{"formula": "low cristobalite (silicon(IV) oxide)", "case": "ε_[001] = -1%, uniaxial", "xc": "HSE06@PBE", "calculated band gap [eV]": 7.33, "experimental value": "unstrained SiO2 (amorphous, fused silica): band gap = 8.9 eV"}
{"formula": "Pb3ZrTi2O9", "sg": "P4mm", "case": "+2.25% biaxial strain in the (001) plane", "xc": "PBE", "calculated band gap [eV]": 1.78}
{"formula": "trigonal Hg3S2Se", "sg": "P-3m1", "xc": "r2SCAN+rVV10", "calculated band gap [eV]": 0.00}
{"formula": "monoclinic Cd8Se3Te5", "sg": "Pm", "xc": "LDA", "calculated band gap [eV]": 0.20}
{"formula": "cubic dimagnesium stannide", "xc": "r2SCAN", "calculated band gap [eV]": 0.18, "experimental value": "band gap = 0.33 eV (C1)"}
{"formula": "Zr2AlC MAX phase", "sg": "P63/mmc", "case": "+1% uniaxial strain along [0001], other dimensions held", "xc": "PBEsol", "calculated band gap [eV]": 0.00}
{"formula": "Sn2GeC", "sg": "I212121", "case": "+2.4% biaxial strain in the (001) plane", "xc": "MS2", "calculated band gap [eV]": 0.00}
{"formula": "Ti2Se3S", "case": "sheet, +3% biaxial strain in its plane", "xc": "PBE", "calculated band gap [eV]": 0.65}
{"formula": "Sc2In2Al3N7", "sg": "R3m", "case": "-1% biaxial strain in the (0001) plane", "xc": "r2SCAN", "calculated band gap [eV]": 1.21}
{"formula": "orthorhombic AgZn2GaS4", "sg": "Pmn21", "case": "lattice parameters set to AgCd2GaS4 values", "xc": "r2SCAN", "calculated band gap [eV]": 1.65}
{"formula": "orthorhombic HfTi2VO8", "sg": "Pmmm", "case": "ε_[001] = -1%, uniaxial", "xc": "PBEsol", "calculated band gap [eV]": 0.00}
{"formula": "rhombohedral scandium sesquioxide (Sc2O3)", "sg": "R-3c", "case": "pressurized to 10 GPa", "xc": "PBE", "calculated band gap [eV]": 4.27, "experimental value": "Sc2O3 (Ia-3) at ambient pressure: band gap = 5.7 eV"}
{"formula": "hexagonal InGaTe2", "sg": "P-6m2", "xc": "PBE+D3(BJ)", "calculated band gap [eV]": 0.21}
{"formula": "half-Heusler titanium cobalt antimonide", "sg": "F-43m", "case": "(111)-plane biaxial strain: -1.2%", "xc": "PBE0", "calculated band gap [eV]": 2.04}
{"formula": "monoclinic PbCd6HgSe8", "sg": "Pm", "xc": "PBE", "calculated band gap [eV]": 0.34}
{"formula": "monoclinic TaNbO5", "sg": "C2/m", "case": "ε_[010] = +2%, uniaxial", "xc": "PBE0@PBE", "calculated band gap [eV]": 4.24}